{"compound": "K3Pm3US8", "space_group": "R-3m", "method": "r²SCAN+rVV10", "abs(m_s) on U (SOC, no 4f moments) [Bohr magnetons]": 1.77}